Simulation summary

When interstitial O near the SiO2/Al0.25Ga0.75N interfaces on both polar faces (5.7 Å into the amorphous SiO2 from interface 2, the N face, (000-1), of Al0.25Ga0.75N against SiO2, bonded to 1 O + 1 Si at charge +1, bonded to 1 Ga + 1 Si at charge -2, Fermi level at the VBM of Al0.25Ga0.75N, against O2 molecules) is calculated with r²SCAN (remark: one site in one model; includes a wider rearrangement of the stack; the defect moves or rebonds away from this site; not converged with the cell's size; its depth differs with its charge; not checked against measurements), the E^f (q = -2) is 4.93 eV.
We ran HSE on interstitial Zn near the interface of amorphous HfO2 on amorphous InGaZn4O7 (1.0 Å into the amorphous InGaZn4O7 from interface 2, bonded to 4 O at charge +2, Fermi level at the VBM of amorphous InGaZn4O7, against hcp Zn) (remark: one site in one model; includes a wider rearrangement of the stack; the defect moves or rebonds away from this site; not converged with the cell's size; a hybrid's energy for a metal is a doubtful reference; not checked against measurements) and found that its E^f (q = +2) is -6.17 eV.
We ran optB88-vdW//rev-vdW-DF2 on Al(C2H5)2Cp adsorbed on Al/Ru-terminated RuAl(110) (remark: the same calculation in rev-vdW-DF2 missed its lab check; an adsorbate's ring lies on the surface, and has nearly left its metal) and found that its formation energy (against Al(C2H5)2Cp(g)) is -3.01 eV and its E_f [reference phases: Al(s), CH4(g), H2(g)] is 5.41 eV.
When COH on the Al-terminated (100) surface of NiAl is calculated with RPBE//rev-vdW-DF2 (remark: the same calculation in rev-vdW-DF2 missed its lab check; some starts fell apart, so it may be short-lived), the formation energy (gas-phase references: CH4, H2O, H2) is 2.13 eV.
When SiH3SiHSiH3 adsorbed on Ni/Si-terminated NiSi(111) precovered with 8.6 CO per nm² (1.16 nm² cell) is calculated with RPBE//rev-vdW-DF2 (remark: the same calculation in rev-vdW-DF2 missed its lab check on clean surfaces; the layer rearranges into a higher form than its reference, and a lower one may exist), the reaction energy of formation from gaseous SiH4 and gaseous H2 is 1.76 eV and the change in E_ads with respect to the pristine surface (positive = less strongly bound) is 2.06 eV.
We ran HISS on interstitial oxygen near the interface between SiO2 and Si(110) (3.2 Å into the amorphous SiO2 from interface 1, bonded to 2 Si at charge 0, bonded to 1 H + 1 Si at charge -2, Fermi level at the VBM of Si, against O2 molecules) (remark: one site in one model; not checked against measurements) and found that its E^f (q = 0) is -2.32 eV.
When SiH3SiHSiH3 on Si-terminated NbSi2(10-12) with 7.8 preadsorbed CH3O per nm² (1.53 nm² cell) is calculated with RPBE//rev-vdW-DF2 (remark: the same calculation in rev-vdW-DF2 missed its lab check on clean surfaces; the surface itself rearranges; the layer rearranges into a higher form than its reference, and a lower one may exist), the reaction energy of formation from gaseous SiH4 and gaseous H2 is 2.57 eV.
When Ni(CH2CHCH2)Cp adsorbed on Al-terminated Ni2Al3(10-11) is calculated with rev-vdW-DF2 (remark: this method missed its lab check), the ΔE_f (ref. gaseous Ni(C3H5)(C5H5)) is -1.16 eV and the E_f [reference phases: Ni(s), CH4(g), H2(g)] is 8.65 eV.
We ran HSE on a substitutional fluorine impurity (F_O) in an amorphous oxide of Ga and Zn in the atomic ratio 5:1 (at an O site originally bonded to Ga at 1.81 Å, Ga at 1.87 Å, Ga at 1.96 Å, Fermi level at the conduction band minimum, against ½F2 and ½O2) (remark: a learned potential made the glass; not checked against measurements; one site in one model) and found that its defect formation energy E^f[X^q] for q = +1 is -0.21 eV.
When CH2C(O)CHCO on Rh(100) is calculated with rev-vdW-DF2 (remark: this method missed its lab check), the formation energy (gas-phase references: CH4, H2O, H2) is 3.48 eV.
We ran HSE06 (relaxed in HSE06) on one added water molecule (whole or as two hydroxyls) in amorphous InGaZnO4 of low density (5.53 g/cm³) (at a site beside a void where it rests at charge 0 as two hydroxyls, with O bonded to Zn at 1.96 Å, Zn at 2.00 Å, Zn at 2.02 Å, and O bonded to Zn at 2.00 Å, In at 2.11 Å, Fermi level at the conduction band minimum, against water vapour) (remark: a learned potential made the glass; not checked against measurements, and a related check on crystals missed; without dispersion; one site in one model; includes a lasting rearrangement of the glass) and found that its defect formation energy E^f[X^q] for q = 0 is -1.71 eV.
We ran optB88-vdW//rev-vdW-DF2 on atomic H adsorbed on Ir(211) precovered with 2.2 (MeCp) per nm² (1.82 nm² cell) (remark: the same calculation in rev-vdW-DF2 missed its lab check on clean surfaces) and found that its formation energy relative to H2(g) is -0.61 eV.
We ran r²SCAN on carbon at an interstitial site near the interface of nitrided SiO2 with the polar basal faces of 4H-SiC (0.6 Å into the amorphous SiO2 from interface 2, the C face, (000-1), of 4H-SiC against nitrided SiO2, bonded to 1 C + 3 Si at charge +2, bonded to 1 C + 2 Si at charge -4, Fermi level at the VBM of 4H-SiC, against graphite) (remark: one site in one model; includes a wider rearrangement of the stack; its rebonding leaves an atom further out short of a bond; the defect moves or rebonds away from this site; not converged with the cell's size; not checked against measurements) and found that its E^f (q = -3) is 10.76 eV.
When interstitial O near the interface of amorphous La2O3 on amorphous SiO2 (4.4 Å into the amorphous La2O3 from interface 1, bonded to 2 La + 1 Si at charge +2, bonded to 2 La + 1 Si at charge -2, Fermi level at the VBM of amorphous La2O3, against O2 molecules) is calculated with HISS (remark: one site in one model; the defect moves or rebonds away from this site; its depth differs with its charge; not checked against measurements), the E^f (q = +2) is -3.86 eV.
We ran HSE on interstitial H near the Si3N4/Al0.25Ga0.75N interfaces on both polar faces (0.1 Å into the amorphous Si3N4 from interface 2, the N face, (000-1), of Al0.25Ga0.75N against Si3N4, bonded to 1 N at charge +1, bonded to 1 Si at charge -1, Fermi level at the VBM of Al0.25Ga0.75N, against H2 molecules) (remark: one site in one model; not checked against measurements) and found that its E^f (q = +1) is -3.59 eV.
When interstitial O near the interface of amorphous Al2O3 on bixbyite In2O3(001) (2.7 Å into the amorphous Al2O3 from interface 2, bonded to 1 Al + 1 In + 1 O at charge +2, bonded to 2 Al + 2 In at charge -2, Fermi level at the VBM of bixbyite In2O3, against O2 molecules) is calculated with HISS (remark: one site in one model; its depth differs with its charge; not checked against measurements), the E^f (q = +1) is -0.79 eV.
When SiH3SiHSiH3 adsorbed on Si-terminated MnP-type RhSi(011) (axes b < a < c) precovered with 4.4 CH2CHCH2 per nm² (1.58 nm² cell) is calculated with r2SCAN+rVV10//rev-vdW-DF2 (remark: the same calculation in rev-vdW-DF2 missed its lab check on clean surfaces; the layer rearranges into a higher form than its reference, and a lower one may exist; a pose with a barely broken bond is lower; an adsorbed state may be short-lived), the reaction energy of formation from gaseous SiH4 and gaseous H2 is -0.52 eV.
When V_Ga near the interface of Al2O3 with the (110) face of In0.5Ga0.5As (9.1 Å into the In0.5Ga0.5As from interface 2, the lower (110) face of In0.5Ga0.5As against Al2O3, at a site bonded to 4 As, Fermi level at the VBM of In0.5Ga0.5As, against α-Ga) is calculated with HSE (remark: one site in one model; the defect moves or rebonds away from this site; a hybrid's energy for a metal is a doubtful reference; not checked against measurements), the E^f (q = +3) is 3.07 eV, the E^f (q = +2) is 3.18 eV, the E^f (q = +1) is 2.70 eV and the E^f (q = 0) is 3.52 eV.
We ran HSE on a single silicon vacancy near the boundary between SiO2 and (110) Si0.75Ge0.25 epitaxially strained to Si (6.7 Å into the Si0.75Ge0.25 from interface 1, at a site bonded to 2 Ge + 2 Si, Fermi level at the VBM of Si0.75Ge0.25, against Si) (remark: one site in one model; not checked against measurements) and found that its E^f (q = +1) is 3.79 eV, its E^f (q = 0) is 3.49 eV, its E^f (q = -1) is 4.04 eV, its E^f (q = -2) is 4.86 eV and its E^f (q = -3) is 6.14 eV.
When Zr(N(CH3)2)3 adsorbed on Al-terminated D023-ZrAl3(110) is calculated with r2SCAN+rVV10//rev-vdW-DF2 (remark: the same calculation in rev-vdW-DF2 missed its lab check), the energy of formation from Zr(s), CH4(g), NH3(g) and H2(g) is 2.32 eV.
We ran optB88-vdW//rev-vdW-DF2 on MoCpN(CO) adsorbed on Mo(110) precovered with 10.7 O per nm² (1.12 nm² cell) (remark: the same calculation in rev-vdW-DF2 missed its lab check on clean surfaces; the layer rearranges into a higher form than its reference, and a lower one may exist; the layer has a lower arrangement that the search missed) and found that its formation energy referenced to solid Mo and gas-phase CH4, H2O, NH3 and H2 is 4.70 eV and its change in E_ads with respect to the pristine surface (positive = less strongly bound) is 1.39 eV.
We ran r²SCAN on Ga vacancy near the interface of coherently strained Al0.25Ga0.75N on GaN(0001) (6.2 Å into the GaN from interface 1, the Ga face, (0001), of GaN against Al0.25Ga0.75N, at a site bonded to 4 N, Fermi level at the VBM of GaN, against α-Ga) (remark: one site in one model; not checked against measurements) and found that its E^f (q = 0) is 7.45 eV, its E^f (q = -1) is 8.40 eV, its E^f (q = -2) is 9.74 eV and its E^f (q = -3) is 11.49 eV.
We ran HSE on Cl interstitial in an amorphous Ga-Zn mixed oxide (Ga:Zn = 1:2 by moles of metal) (at a site where it rests at charge -1 as a chloride ion, with Cl bonded to Zn at 2.29 Å, Zn at 2.59 Å, Zn at 2.78 Å, Zn at 2.79 Å, Fermi level at the conduction band minimum, against ½Cl2) (remark: a learned potential made the glass; not checked against measurements; one site in one model; includes a lasting rearrangement of the glass) and found that its defect formation energy E^f[X^q] for q = -1 is -1.30 eV.
We ran optB88-vdW//rev-vdW-DF2 on Al(CH3)2ClI adsorbed on Al/Cu-terminated θ-CuAl2(101) (remark: the same calculation in rev-vdW-DF2 missed its lab check) and found that its formation energy referenced to solid Al and gas-phase CH4, HCl, HI and H2 is -2.70 eV.
When near-interface Si_Al in an a-Al2O3/a-InGa3Zn2O8 stack (1.9 Å into the amorphous Al2O3 from interface 2, at a site bonded to 4 O, Fermi level at the VBM of amorphous InGa3Zn2O8, against Si and fcc Al) is calculated with HSE (remark: one site in one model; a hybrid's energy for a metal is a doubtful reference; not checked against measurements), the E^f (q = +1) is -2.30 eV.
When SiCl3 on PtSi(011) (axes b < a < c), Si termination, precovered with 10.1 Pt per nm² (1.58 nm² cell) is calculated with RPBE//rev-vdW-DF2 (remark: the same calculation in rev-vdW-DF2 missed its lab check on clean surfaces; an adsorbed state may be short-lived), the formation energy (gas-phase references: HCl, SiH4, H2) is -3.10 eV and the change in E_ads with respect to the pristine surface (positive = less strongly bound) is -0.53 eV.
When a substitutional chlorine impurity (Cl_O) in an amorphous oxide of In and Zn in the atomic ratio 1:5 (mean over sites, Fermi level at the conduction band minimum, against ½Cl2 and ½O2) is calculated with HISS (remark: a learned potential made the glass; not checked against measurements; the sites that gave a value needn't be typical; some sites trap no further electrons; some of its traps are shallow in r2SCAN, and may ionise in a larger cell), the defect formation energy E^f[X^q] for q = -1 is 3.18 eV.
When HCO adsorbed on the (0001) surface of ruthenium precovered with 1.3 cod per nm² (1.59 nm² cell, cod: 1,5-cyclooctadiene) is calculated with optB88-vdW//rev-vdW-DF2 (remark: the same calculation in rev-vdW-DF2 missed its lab check on clean surfaces), the formation energy (gas-phase references: CH4, H2O, H2) is 1.09 eV.
When atomic Ni adsorbed on Si-terminated NiSi2(111) precovered with 15.6 Ni per nm² (1.15 nm² cell) is calculated with RPBE//rev-vdW-DF2 (remark: the same calculation in rev-vdW-DF2 missed its lab check on clean surfaces), the formation energy with respect to Ni(s) is 0.56 eV and the change in E_ads with respect to the pristine surface (positive = less strongly bound) is 0.97 eV.
We ran rev-vdW-DF2 on CCO on the Al/Cu-terminated η2-CuAl(001) surface, with a the longest and b the shortest cell axis (remark: this method missed its lab check) and found that its formation energy (gas-phase references: CH4, H2O, H2) is 3.14 eV.
We ran HISS on near-interface N_O in an a-SiO2/a-InGaZnO4 stack (2.5 Å into the amorphous InGaZnO4 from interface 1, at a site bonded to 1 Ga + 1 In + 1 Zn, Fermi level at the VBM of amorphous InGaZnO4, against N2 molecules and O2 molecules) (remark: one site in one model; a nearby site is lower; a lower state of another sort isn't counted; includes a wider rearrangement of the stack; not converged with the cell's size; not checked against measurements) and found that its E^f (q = +3) is -1.62 eV.
We ran HISS on H interstitial near the interfaces of HfO2 on SiO2 on Si(110) (1.8 Å into the amorphous SiO2 from interface 1, the upper (110) face of Si against SiO2, bonded to 1 O at charge +1, bonded to 1 Hf + 1 Si at charge -1, Fermi level at the VBM of Si, against H2 molecules) (remark: one site in one model; not checked against measurements) and found that its E^f (q = +1) is 0.00 eV.